Compound; Symmetry; Functional; Calculated widest gap near the Fermi level [eV]; Calculated gap between filled and empty levels [eV]
AsCaISr; Pmm2, No. 25; vdW-DF-C09; 0.672; 0.672